crystal	case	theory	remark	log10 θ_eq of the intact molecule at 250 °C, neglecting reactions
amorphous SiO2 with 4.1 OH per nm²	bis(2,4-dimethylpentadienyl)ruthenium adsorbed on a full inhibitor layer of bis(dimethylamino)dimethylsilane (bound by SiMe2(NMe2)2 + H* → SiC4H12N* + C2H7N; 2.1 per nm²), 1.45 nm² cell, gas at 10 Pa	transition-state theory on optB88-vdW//r²SCAN+rVV10	not checked against measurements; one patch of a glass that a learned potential made; the slab has a lower form; with estimated vibrations	-4.3